First-principles data

VAsCl (Amm2, no. 38) / vdW-DF (remark: doubtful: it includes the strain energy of another functional's geometry) / formation energy from the elements -0.6 eV atom⁻¹